{"compound": "trigonal BiF3", "system": "(10-10) face, F termination above BiF, F, F and BiF", "method": "DFT-r2SCAN", "outer atoms move out from slab middle (F) [Å]": 0.38}
{"compound": "Ca1 F6 Mn1", "space_group": "R-3, no. 148", "system": "(01-12) face, F termination above 2 F", "method": "r2SCAN+U", "outer atoms move out from slab middle (F) [Å]": 0.01}
{"compound": "Ba2SbTeSe5", "space_group": "Cmc21", "system": "(010) surface, ending in Se over Te and Se", "method": "r2SCAN+rVV10", "outer atoms move out from slab middle (Se) [Å]": -0.29}
{"compound": "Cd(H2PO3)2·H2O", "space_group": "P-1", "system": "(20-1) surface, ending in O (out of HO) over H (out of HO) and CdH2PO3", "method": "r2SCAN+rVV10", "outer atoms move out from slab middle (O) [Å]": -0.48}
{"compound": "Au4 Ba3 Ga4", "space_group": "Immm, no. 71", "system": "(114) face, Au termination above Au and BaGa", "method": "DFT-r2SCAN", "outer atoms move out from slab middle (Au) [Å]": -0.44}
{"compound": "Ba4TeSe2S", "space_group": "Imma", "system": "(110) surface, ending in Ba4TeSe2S over Ba4TeSe2S", "method": "r2SCAN+rVV10", "outer atoms move out from slab middle (Te) [Å]": 0.23, "outer atoms move out from slab middle (S) [Å]": -0.21}
{"compound": "Eu1 Mg1 Pb1", "space_group": "Pnma, no. 62", "system": "(101) face, Pb termination above Eu", "method": "DFT-r2SCAN", "outer atoms move out from slab middle (Pb) [Å]": -0.03}
{"compound": "Bi4 La2 O9", "space_group": "C2, no. 5", "system": "(201) face, O termination above Bi and O", "method": "DFT-r2SCAN", "outer atoms move out from slab middle (O) [Å]": -0.22}
{"compound": "C2 Nb2 Zr1", "space_group": "Immm, no. 71", "system": "(103) face, Nb termination above ZrC2", "method": "DFT-r2SCAN", "outer atoms move out from slab middle (Nb) [Å]": -0.21}
{"compound": "P1 Sb3 Zr5", "space_group": "P63/mcm, no. 193", "system": "(0001) face, half a layer of Zr2P termination above Zr3Sb3", "method": "DFT-r2SCAN", "outer atoms move out from slab middle (Zr) [Å]": -0.25, "outer atoms move out from slab middle (P) [Å]": -0.07}
{"compound": "monoclinic Cu2GeS3", "space_group": "Cc, no. 9", "system": "(010) face, half a layer of Cu2S2 termination above CuGeS2", "method": "DFT-r2SCAN", "outer atoms move out from slab middle (S) [Å]": 0.29, "outer atoms move out from slab middle (Cu) [Å]": -0.58}
{"compound": "La3Nb2N5Se2", "space_group": "I4/mmm", "system": "(110) surface, ending in half a plane of N over La3Nb2NSe2", "method": "DFT-r2SCAN", "outer atoms move out from slab middle (N) [Å]": -0.53}
{"compound": "C3 S2 Y6", "space_group": "C2/m, no. 12", "system": "(001) face, half a layer of S termination above 3 Y", "method": "DFT-r2SCAN", "outer atoms move out from slab middle (S) [Å]": -0.14}
{"compound": "Ni1 Pt3 Si4", "space_group": "P21/m, no. 11", "system": "(10-1) face, PtSi termination above Ni", "method": "DFT-r2SCAN", "outer atoms move out from slab middle (Si) [Å]": -0.06, "outer atoms move out from slab middle (Pt) [Å]": -0.11}
{"compound": "Co1 Pt4", "space_group": "I4/mmm, no. 139", "system": "(001) face, Pt termination above Pt and Co", "method": "DFT-r2SCAN", "outer atoms move out from slab middle (Pt) [Å]": -0.06}
{"compound": "Ti3SiN", "space_group": "Cmcm", "system": "(010) surface, ending in Si over 2 Ti", "method": "DFT-r2SCAN", "outer atoms move out from slab middle (Si) [Å]": -0.10}
{"compound": "Fe1 La1 Si2", "space_group": "Cmcm, no. 63", "system": "(150) face, Fe termination above Si", "method": "DFT-r2SCAN", "outer atoms move out from slab middle (Fe) [Å]": -0.36}
{"compound": "Ba1 Mn2 O7 Si2", "space_group": "C2/c, no. 15", "system": "(110) face, O termination above O and O", "method": "r2SCAN+U", "outer atoms move out from slab middle (O) [Å]": -0.13}
{"compound": "CrB-type LaGa", "system": "(010) face, La termination above Ga", "method": "DFT-r2SCAN", "outer atoms move out from slab middle (La) [Å]": -0.07}
{"compound": "Hg3 Li1", "space_group": "P63/mmc, no. 194", "system": "(10-10) face, 2 Hg termination above LiHg", "method": "DFT-r2SCAN", "outer atoms move out from slab middle (Hg) [Å]": -0.07}
{"compound": "La4 N2 S3", "space_group": "Pnnm, no. 58", "system": "(100) face, half a layer of S termination above N", "method": "DFT-r2SCAN", "outer atoms move out from slab middle (S) [Å]": -0.14}
{"compound": "YCrO3", "space_group": "Pnma", "system": "(001) surface, ending in 2 O over O", "method": "r2SCAN+U", "outer atoms move out from slab middle (O) [Å]": -0.19}
{"compound": "Ba3 Mg1 O1", "space_group": "Pm-3m, no. 221", "system": "(110) face, half a layer of BaMgO termination above 2 Ba", "method": "r2SCAN+rVV10", "outer atoms move out from slab middle (O) [Å]": -0.66, "outer atoms move out from slab middle (Ba) [Å]": 0.44, "outer atoms move out from slab middle (Mg) [Å]": -0.30}
{"compound": "Sr2Pt2Ge", "space_group": "Fdd2", "system": "(100) surface, ending in half a plane of Ge over Sr", "method": "DFT-r2SCAN", "outer atoms move out from slab middle (Ge) [Å]": -0.32}
{"compound": "MnC2O4·2H2O", "space_group": "C2/c", "system": "(100) surface, ending in H over O", "method": "r2SCAN+U+rVV10", "outer atoms move out from slab middle (H) [Å]": -0.05}
{"compound": "In4 Se1", "space_group": "I4/m, no. 87", "system": "(100) face, half a layer of Se termination above In", "method": "r2SCAN+rVV10", "outer atoms move out from slab middle (Se) [Å]": -0.01}
{"compound": "Co1 Pd1 Ti2", "space_group": "P4/mmm, no. 123", "system": "(100) face, half a layer of CoPd termination above 2 Ti", "method": "DFT-r2SCAN", "outer atoms move out from slab middle (Co) [Å]": -0.32, "outer atoms move out from slab middle (Pd) [Å]": 0.06}
{"compound": "SrC2-II", "system": "(11-1) face, Sr termination above C", "method": "DFT-r2SCAN", "outer atoms move out from slab middle (Sr) [Å]": -0.23}
{"compound": "ScAu", "space_group": "Pm-3m", "system": "(110) surface, ending in ScAu over ScAu", "method": "DFT-r2SCAN", "outer atoms move out from slab middle (Sc) [Å]": 0.05, "outer atoms move out from slab middle (Au) [Å]": -0.19}
{"compound": "S6 Sn1 Ta3", "space_group": "P63/mcm, no. 193", "system": "(0001) face, half a layer of Sn termination above 3 S", "method": "DFT-r2SCAN", "outer atoms move out from slab middle (Sn) [Å]": -0.44}
{"compound": "Ir1 P1 Sr1", "space_group": "P213, no. 198", "system": "(110) face, half a layer of Sr termination above Ir1 P1 Sr1", "method": "DFT-r2SCAN", "outer atoms move out from slab middle (Sr) [Å]": -0.23}
{"compound": "Na3In2(PO4)3", "space_group": "C2/c", "system": "(010) surface, ending in half a plane of Na2O4 over Na", "method": "DFT-r2SCAN", "outer atoms move out from slab middle (O) [Å]": -0.01, "outer atoms move out from slab middle (Na) [Å]": 0.01}